First-principles data

Compound & Space group & Functional & Result & measured \\
\hline
intermetallic LiY3Tl4 & R-3m, #166 & r²SCAN & electronic density of states N(EF) with SO coupling 0.38 per eV per atom & - \\
hcp Pt & P63/mmc, #194 & r²SCAN & electronic density of states N(EF) with SO coupling 1.45 per eV per atom; cohesive energy per atom with spin-orbit coupling (SOC) 5.09 eV atom⁻¹ & Pt (Fm-3m): cohesive energy 565.7 kJ/mol (enthalpy of atomisation) \\
intermetallic Ta5W4Pt & P4/mmm, #123 & r²SCAN & electronic density of states N(EF) with SO coupling 0.56 per eV per atom; cohesive energy per atom with spin-orbit coupling (SOC) 7.51 eV atom⁻¹ & - \\
rubidium thallium nickel fluoride (Rb2TlNi3F12) & R-3m, #166 & r2SCAN+U & electronic density of states N(EF) with SO coupling 0.02 per eV per atom & - \\
barium copper platinum oxide (Ba2CuPtO6) & P-3m1, #164 & r2SCAN+U & electronic density of states N(EF) with SO coupling 0.17 per eV per atom & - \\
potassium uranium sulfide (K4U3S10) & I4mm, #107 & r2SCAN+rVV10 & electronic density of states N(EF) with SO coupling 0.38 per eV per atom & - \\
intermetallic Ca2In3Sn3 & Pmmm, #47 & r²SCAN & electronic density of states N(EF) with SO coupling 0.47 per eV per atom & - \\
Ca3La3Au4 & Amm2 & r²SCAN & electronic density of states N(EF) with SO coupling 0.88 per eV per atom & - \\
intermetallic AgAu8Zn6 & R-3, #148 & r²SCAN & electronic density of states N(EF) with SO coupling 0.27 per eV per atom & - \\
HfTiIr2Cu2Ga2 & P-4m2, #115 & r²SCAN & electronic density of states N(EF) with SO coupling 0.66 per eV per atom & - \\
La3Ir8In & R3m & r²SCAN & electronic density of states N(EF) with SO coupling 0.95 per eV per atom & - \\
silver tantalum telluride (AgTa4Te8) & R-3m, #166 & r2SCAN+rVV10 & electronic density of states N(EF) with SO coupling 0.58 per eV per atom & - \\
intermetallic MgRhPtAl & F-43m, #216 & r²SCAN & electronic density of states N(EF) with SO coupling 0.39 per eV per atom; cohesive energy per atom with spin-orbit coupling (SOC) 4.88 eV atom⁻¹ & - \\
intermetallic Sc4PtGa12 & Im-3m, #229 & r²SCAN & electronic density of states N(EF) with SO coupling 0.19 per eV per atom & - \\
intermetallic ZrPtZn5 & P4/mmm, #123 & r²SCAN & electronic density of states N(EF) with SO coupling 0.30 per eV per atom; cohesive energy per atom with spin-orbit coupling (SOC) 3.00 eV atom⁻¹ & - \\
intermetallic Ta4Nb2Fe7 & R-3m, #166 & r²SCAN & electronic density of states N(EF) with SO coupling 0.79 per eV per atom; cohesive energy per atom with spin-orbit coupling (SOC) 5.84 eV atom⁻¹ & - \\
Ca2Pt4Si3As & P-4m2, #115 & r²SCAN & electronic density of states N(EF) with SO coupling 0.43 per eV per atom & - \\
intermetallic Fe2Sn3 & P-4c2, #116 & r²SCAN & electronic density of states N(EF) with SO coupling 0.09 per eV per atom & - \\
silver rhodium plutonium oxide (AgRhPuO6) & C2/c, #15 & r²SCAN & electronic density of states N(EF) with SO coupling 0.35 per eV per atom & - \\
yttrium gold antimonide (Y5Au2Sb) & I4/mcm, #140 & r²SCAN & electronic density of states N(EF) with SO coupling 0.83 per eV per atom & - \\
barium nickel tantalum oxide (Ba2NiTaO6) & Fm-3m, #225 & r2SCAN+U & electronic density of states N(EF) with SO coupling 0.17 per eV per atom & - \\
intermetallic YSc2MgAu4 & R-3m, #166 & r²SCAN & electronic density of states N(EF) with SO coupling 0.43 per eV per atom & - \\
barium lanthanum iridium germanide (BaLaIr4Ge4) & P4/mmm, #123 & r²SCAN & electronic density of states N(EF) with SO coupling 0.49 per eV per atom & - \\
Sr2Ni4Sb3As & P-4m2, #115 & r²SCAN & electronic density of states N(EF) with SO coupling 0.58 per eV per atom & - \\